First-principles data

SrCO3 (space group R32, no. 155); DFT (r2SCAN); total magnetic moment per atom 0.00 μB per atom
RbThSbSe (space group R3m); r2SCAN+rVV10; total magnetic moment per atom 0.00 μB per atom
Cd2SnSe4 (cadmium tin selenide) (space group I-4, no. 82); r2SCAN+rVV10; total magnetic moment per atom 0.00 μB per atom
KCuNi2S4 (potassium copper nickel sulfide) (space group I-4m2, no. 119); DFT (r2SCAN); total magnetic moment per atom 0.00 μB per atom